DFT results

| formula | case | method | remark | result |
|---|---|---|---|---|
| gas-phase dissociative electron attachment e⁻ + Sn(tBu) → Sn + tBu⁻ | - | r2SCAN-D4//ωB97X-D3(BJ) | not checked against measurements; an atom's spin-orbit lowering may be too small | thermochemical threshold at 0 K 1.80 eV |
| an isolated pair of neutral Rb and Hf atoms | lowest electronic state found, relative to the separate atoms | scalar-relativistic LDA | not checked against measurements | interatomic potential at 0.8 Å 548.7 eV; interatomic potential at 0.9 Å 341.2 eV; interatomic potential at 1 Å 217.3 eV |
| bare Ta(110) | ordered monolayer of the phosphonic acid C12H27O3P (R-PO(OH)2 → RPO3H* + ½ H2, R = dodecyl) | r2SCAN+rVV10 on rev-vdW-DF2 geometries | this kind of calculation missed its lab check | energetically most favorable coverage on a per-molecule basis (out of 3.72, 4.35 and 5.21) 4.35 molecules/nm² |
| bare Co(0001) | ordered monolayer of the phosphonic acid C4H11O3P (R-PO(OH)2 → RPO3H* + ½ H2, R = butyl), 3.17 molecules per nm², 1 per cell | BEEF-vdW on rev-vdW-DF2 geometries | not checked against measurements; uncertain by about 0.2 μB | spin moment change Δms of the FM slab on coating 0.0 μB per molecule |
| hydroxylated monoclinic HfO2(-111) with 2.3×10¹⁴ cm⁻² terminal and 2.3×10¹⁴ cm⁻² bridging OH groups | reaction O-H* + SiMe2(NMe2)2 → O-SiMe2(NMe2)* + HNMe2 (first ligand exchange), 1.31 nm² simulation cell | r2SCAN+rVV10 | not checked against measurements; other bonds change too | reaction energy ΔE, separated reactants → separated products -1.28 eV; reaction energy excluding product desorption (separated reactants to adsorbed products) -1.66 eV; energy needed to release the adsorbed product into the gas phase 0.39 eV |
| one added water molecule (whole or as two hydroxyls) in amorphous In-Zn oxide (In:Zn = 1:1) | at a site beside a void where it rests at charge 0 as two hydroxyls, with O bonded to Zn at 1.99 Å, Zn at 2.10 Å, In at 2.30 Å, and O bonded to In at 2.15 Å, In at 2.23 Å | HSE06 (relaxed in HSE06) | a learned potential made the glass; not checked against measurements, and a related check on crystals missed; one site in one model | energy of two hydroxyls relative to the intact molecule -0.46 eV |
| reaction HI* + O* → OH* + I* on Al-terminated θ-CuAl2(001) | - | harmonic transition-state theory on RPBE//rev-vdW-DF2 | - | log₁₀(k1/s⁻¹), forward step, per site with θ = 1 for each adsorbed reactant, T = 200 °C 10.8; log₁₀(k1/s⁻¹), forward step, per site with θ = 1 for each adsorbed reactant, T = 300 °C 11.0; log₁₀(k1/s⁻¹), forward step, per site with θ = 1 for each adsorbed reactant, T = 400 °C 11.1 |
| interstitially incorporated Cu in amorphous Na2Si2O5 | charge state +1, averaged over the lowest-energy site in each cell | r2SCAN | this method missed its lab check; a learned potential made the glass | nearest-neighbour distance from Cu 1.81 Å |
| adsorbed MoO2I2 on Mo(110) with preadsorbed B at 23.2 atoms/nm² | periodic surface cell of 1.12 square nanometres | RPBE//rev-vdW-DF2 | the same calculation in rev-vdW-DF2 missed its lab check on clean surfaces; it may split as it lands; it binds differently on the clean surface | adsorption energy relative to that on the clean surface (positive = destabilized) 3.57 eV |
| adsorbed H2O on Ru(10-15) with preadsorbed O at 13.3 atoms/nm² | periodic surface cell of 1.35 square nanometres | r2SCAN+rVV10//rev-vdW-DF2 | the same calculation in rev-vdW-DF2 missed its lab check on clean surfaces; the layer rearranges into a higher form than its reference, and a lower one may exist; the search may have missed a lower arrangement of the layer | chemisorption or physisorption energy (negative if bound) -0.89 eV; adsorption energy relative to that on the clean surface (positive = destabilized) 0.11 eV |
| amorphous In-Ga-Zn oxide (In:Ga:Zn = 1:3:2) | O atom (bonded to 1 In, 1 Ga and 1 Zn; 2.98 Å from the defect) at an O vacancy (charge +2; the missing O was bonded to 3 Ga; nearest metals Ga at 2.3 Å, Ga at 2.6 Å, Ga at 2.8 Å, Ga at 2.8 Å and Zn at 2.9 Å) | r2SCAN | such values missed their lab check; a learned potential made the glass | ¹⁷O quadrupolar coupling constant C_Q 5.37 MHz; asymmetry parameter of the nuclear quadrupole interaction 0.62 |
| reaction of [Sb(OH)4]⁻ with Cl⁻ and H⁺ in water to give [SbCl(OH)3]⁻ and H2O | - | r2SCAN-D4/SMD//B3LYP-D4 with 12 explicit outer waters | not checked against measurements, and ωB97M-V/SMD's mean absolute error on binding constants is 1.8 log units | base-10 logarithm of the equilibrium constant at 25 °C 7.6 |
| magnesium-doped HfO2 in the polar Pca2_1 phase, Mg on 3.12% of cation sites with compensating V_O on 1.56% of O sites | single-domain (111) epitaxial film at -3% in-plane biaxial strain, single Hf31MgO63 SQS, 1 ∥ long axis, 3 ∥ polarization defined relative to the fluorite phase | PBEsol | not checked against measurements | elastic constant C11 435 GPa; elastic constant C22 409 GPa; elastic constant C33 390 GPa; elastic constant C23 144 GPa; elastic constant C13 147 GPa; elastic constant C12 186 GPa |
| L12 Ir3Ta | - | LAK | not checked against measurements | G/A (ballistic) across (001) 0.529 ×10¹⁵ S/m²; G/A (ballistic) across (110) 0.502 ×10¹⁵ S/m²; G/A (ballistic) across (111) 0.512 ×10¹⁵ S/m²; average Sharvin conductance per unit area over all plane orientations 0.514 ×10¹⁵ S/m² |
| Al in place of Hf paired with a vacancy of O at the 180° domain wall on (010) in polar orthorhombic (Pca21) HfO2 | with the tetragonal pattern kept and the polar layers in register, charge +1, defect at (0, 0, 0) and (-0.25, -0.25, -0.25) of the non-polar parent's cell, 3-fold O site, one defect per 53 Å² of wall | r2SCAN+rVV10 | not checked against measurements; the defect partly reverses its neighbours; the wall slides freely from some places; uncorrected for its images' field, which can attract the wall | Eb to the domain wall (positive if attractive) 0.984 eV |
| gaseous Cr(CO)4 | name: tetracarbonylchromium | ωB97M-V//ωB97X-D3(BJ) | - | spin multiplicity of the lowest electronic state 1 |